TbRh2Ge2 (I4/mmm) | LDA+U | N(E) within ~0.2 eV of E_F: 0.478 states/eV per atom | spin polarization ratio near the Fermi energy: 4.22 % | largest atomic spin magnetic moment: 5.962 μ_B; vs lab value: ordered moment = 9.4 μB (for Tb)
MoAlSb (I4mm) | LDA | calculated band gap E_g: 0.00 eV
HfZr3Ti4N4 (Pm) | PBEsol+DMFT | max. long-lived d moment (PM state): 0.103 μ_B | maximum short-time (τ = 0) d-shell moment: 1.542 μ_B
ordered Sc0.5In0.5N (P3m1) | r²SCAN+D3(BJ)-ATM | m_e*: 0.23 mₑ
Ag2ClF2 (Fddd), (001) surface, 7.1 Å slab | r2SCAN | γ_surf: 0.25 J/m²
Ni2Sn3 (P63/mmc), (0001) surface, 6.2 Å film | TASK (remark: doubtful) | E_vac − E_F: 3.64 eV
SrAu5Zn (I-4m2), (100) surface, 10.7 Å slab | r2SCAN (remark: doubtful) | N(E) within ~0.2 eV of E_F: 0.292 states/eV per atom
dimagnesium carbide (Mg2C) (Fm-3m), (110) surface, 11.5 Å slab | TASK | calculated band gap E_g: 1.18 eV
NbRh3 (Pm-3m) | PBEsol+DMFT | max. long-lived d moment (PM state): 0.065 μ_B | maximum short-time (τ = 0) d-shell moment: 1.705 μ_B
LaRhPd2Al4 (R-3m) | HSE06 | N(E) within ~0.4 eV of E_F: 0.385 states/eV per atom
NbVFe2 (P4/mmm), (110) surface, 3.9 Å slab | PBEsol (remark: doubtful) | calculated band gap E_g: 0.00 eV
Mn2Ge (P6_3/mmc), As atom occupying a Ge lattice site, dopant: As, 25% | TM | N(E) within ~0.4 eV of E_F: 0.797 states/eV per atom | spin polarization ratio near the Fermi energy: -14.62 % | M_tot per cell: 15.73 μ_B | largest atomic spin magnetic moment: 2.421 μ_B
ZrNiBi (Pmma) | rev-vdW-DF2 | volume per atom: 22.1 Å3/atom
HfPdIn (P-62m), (10-10) surface, 19.7 Å film | LDA (remark: doubtful: it includes the strain energy of another functional's geometry) | γ_surf: 2.09 J/m²
YRu2Ge2 (I4/mmm), As atom occupying a Ge lattice site, 1 in every 10 substituted | PBEsol | N(E) within ~0.4 eV of E_F: 0.522 states/eV per atom
chalcopyrite copper aluminum disulfide (I-42d), Cr atom occupying an Al lattice site, 1 in every 10 substituted | PBEsol+U | M_tot per cell: 3 μ_B | largest atomic spin magnetic moment: 3.339 μ_B
V8Ni (I4/mmm), neutral vanadium vacancy (8-fold site), calculated in a cell of 27 atoms | HSE06 | N(E) within ~0.4 eV of E_F: 0.818 states/eV per atom
Mn5B2Ga (I4/mcm) | PBEsol+DMFT | max. long-lived d moment (PM state): 1.856 μ_B | maximum short-time (τ = 0) d-shell moment: 2.622 μ_B | quasiparticle mass renormalisation: 4.127
Mo2RuNi, (100) film, about 8 Å thick ({110} on the underlying tetragonal axes), with Pt for the outermost Ni | PBEsol | calculated band gap E_g: 0.00 eV
Mg3Au12In (P4/mmm), neutral Au vacancy (site 5 of 5), calculated in a cell of 32 atoms | r²SCAN+rVV10 | N(E) within ~0.4 eV of E_F: 0.301 states/eV per atom
SrMg5Pd2 (Immm), (010) surface, 12.2 Å slab | mBEEF (remark: doubtful) | N(E) within ~0.2 eV of E_F: 0.499 states/eV per atom
Ti3Ru2Cu (P4/mmm), (110) surface, 8.6 Å slab | r2SCAN | avg. NN distance r_NN: 2.555 Å | slab thickness d between the centres of the outermost atoms: 6.663 Å | smallest interatomic separation: 2.477 Å
ZrTi3CrC5 (R3m) | HSEsol | N(E) within ~0.4 eV of E_F: 0.168 states/eV per atom
CoPdSn2 (P-3m1), (10-10) surface, 3.4 Å slab | PBEsol | N(E) within ~0.2 eV of E_F: 1.191 states/eV per atom | spin polarization ratio near the Fermi energy: -41.42 % | largest atomic spin magnetic moment: 0.985 μ_B